Calculated properties

## tetragonal Sn2Zn2Y (P4/nmm)
HSE06 results
density of states within about 0.2 eV of the Fermi level: 0.382 states/eV per atom

## monoclinic C3H6N6O5 (P21/c), P = 6 GPa
optB88-vdW results
calculated smallest direct gap: 1.811 eV

## cubic InIr7 (Fm-3m)
HSE06 results
lowest optical phonon at the zone centre (negative if imaginary): 93.23 cm⁻¹

## KAg3CdC6N6 (P312), +1.5% biaxial strain in the (0001) plane, other dimensions held
PBEsol results
hole mass (harmonic mean over directions): 0.873 m_e
energy relative to the unstrained cell: 0.634 meV/atom
mean in-plane stress, positive in tension: 0.510 GPa

## orthorhombic Sn2CuAuPd4 (Pmmm), -1.5% biaxial strain parallel to (001)
PET-OMat-S (machine-learned potential) results
lowest optical phonon at the zone centre (negative if imaginary): 46.39 cm⁻¹

## SC16 GaAs, +1.6% biaxial strain parallel to (001)
GAM results
energy relative to the unstrained cell: 3.284 meV/atom
mean in-plane stress, positive in tension: 1.631 GPa

## orthorhombic Cd4SeSPo2 (Fmm2)
PET-MAD-S 1.6 (machine-learned potential) results
energy relative to the I-4 order: 13.69 meV/atom

## Sb8S9 (R-3m), -2.4% uniaxial strain along [1-100]
optPBE-vdW results
calculated band gap: 0.00 eV